DFT results

CCSD(T)//ωB97X-D3(BJ) run on gaseous Nb(NH2)4, name: tetraamidoniobium (remark: not checked against measurements) finished: IE_v = 6.28 eV, adiabatic ionization energy = 5.64 eV
r2SCAN-D4//ωB97X-D3(BJ) run on gaseous GaMe2(AsH3), name: (arsine)dimethylgallium (remark: not checked against measurements) finished: IE_v = 6.29 eV, adiabatic ionization energy = 5.38 eV, vertical EA = 0.37 eV, adiabatic EA = 0.90 eV, anion vertical detachment energy = 1.19 eV
CCSD(T)//ωB97X-D3(BJ) run on gaseous NiOCl, name: chlorooxonickel (remark: not checked against measurements) finished: IE_v = 11.28 eV, vertical EA = 3.35 eV, adiabatic EA = 3.33 eV, anion vertical detachment energy = 3.61 eV
B2GP-PLYP-D3(BJ)//ωB97X-D3(BJ) run on gaseous AlH(iBu), name: hydrido(isobutyl)aluminium (remark: not checked against measurements) finished: IE_v = 7.07 eV, vertical EA = 0.51 eV, adiabatic EA = 0.93 eV, anion vertical detachment energy = 1.20 eV
ωB97M-V//ωB97X-D3(BJ) run on gaseous RuI2(CO)2, name: dicarbonyldiiodoruthenium (remark: not checked against measurements) finished: IE_v = 8.65 eV, adiabatic ionization energy = 8.56 eV, adiabatic EA = 3.24 eV
ωB97M-V//ωB97X-D3(BJ) run on gaseous Rh(PMe3), name: (trimethylphosphine)rhodium (remark: not checked against measurements) finished: IE_v = 6.29 eV, adiabatic ionization energy = 6.09 eV
r2SCAN-D4//ωB97X-D3(BJ) run on gaseous SnMeBr3, name: tribromo(methyl)tin (remark: not checked against measurements) finished: IE_v = 9.89 eV, adiabatic ionization energy = 9.65 eV, vertical EA = 0.72 eV, adiabatic EA = 2.10 eV, anion vertical detachment energy = 3.06 eV
PBE0-D3(BJ)//ωB97X-D3(BJ) run on gaseous SnMe3(NCO), name: (isocyanato)trimethyltin (remark: not checked against measurements) finished: IE_v = 9.47 eV, adiabatic ionization energy = 9.01 eV, adiabatic EA = 0.15 eV, anion vertical detachment energy = 1.99 eV
B2GP-PLYP-D3(BJ)//ωB97X-D3(BJ) run on gaseous SiH(OEt)3, name: triethoxysilane (remark: not checked against measurements) finished: IE_v = 10.20 eV, adiabatic ionization energy = 9.54 eV
B2GP-PLYP-D3(BJ)//ωB97X-D3(BJ) run on gaseous Hnacnac, name: N,N'-dimethyl-2,4-pentanediimine (enamine) finished: IE_v = 7.13 eV, adiabatic ionization energy = 6.95 eV
ωB97M-V//ωB97X-D3(BJ) run on gaseous BF3(NCMe), name: (acetonitrile)trifluoroboron (remark: not checked against measurements; unsure, as CCSD(T) disagrees; the double hybrid and the other functionals disagree) finished: IE_v = 13.21 eV
r2SCAN-D4//ωB97X-D3(BJ) run on gaseous CO2, name: carbon dioxide (remark: this method's mean absolute error is over its lab check's limit) finished: IE_v = 13.67 eV
r2SCAN-D4//ωB97X-D3(BJ) run on gaseous PbH2, name: lead dihydride (remark: not checked against measurements) finished: IE_v = 8.92 eV, adiabatic ionization energy (cation is a weakly bound complex of fragments) = 6.78 eV, vertical EA = 1.11 eV, adiabatic EA = 1.16 eV, anion vertical detachment energy = 1.14 eV
CCSD(T)//ωB97X-D3(BJ) run on gaseous MgMe, name: methylmagnesium (remark: not checked against measurements) finished: IE_v = 6.60 eV, adiabatic ionization energy = 6.58 eV, vertical EA = 0.87 eV, adiabatic EA = 0.94 eV, anion vertical detachment energy = 0.92 eV
r2SCAN-D4//ωB97X-D3(BJ) run on gaseous Cu(acac)(PF3), name: (acetylacetonato)(trifluorophosphine)copper (remark: not checked against measurements; an electronic state is unsure) finished: IE_v = 7.96 eV
PBE0-D3(BJ)//ωB97X-D3(BJ) run on gaseous SiMe3(NHtBu), name: (tert-butylamino)trimethylsilane (remark: not checked against measurements) finished: IE_v = 8.05 eV, adiabatic ionization energy = 7.64 eV